With DFT (r2SCAN), we obtain for RhCo<sub>2</sub>Pt<sub>2</sub>Al<sub>5</sub> (P4/mmm) a bulk modulus K of 188 GPa.

With DFT (PBEsol), we obtain for V<sub>2</sub>CS (P6<sub>3</sub>/mmc) a bulk modulus K of 220 GPa.

With DFT (PBEsol), we obtain for TlSbF<sub>4</sub> (C2) a bulk modulus K of 14 GPa.

With DFT (r2SCAN), we obtain for MgCdHg2Te4 (I-42m) a bulk modulus K of 39 GPa.